First-principles data

epsilon-hafnium dihydride, structure optimized with r2SCAN
functional: r2SCAN + SOC + Boltzmann transport with a constant mean free path
remark: the same calculation in r2SCAN missed its lab check
Hall carrier density at 295 K from the absolute value of the average Hall coefficient: 1.31 ×10²² cm⁻³
295 K Hall mobility per nm of MFP: 2.11 cm² V⁻¹ s⁻¹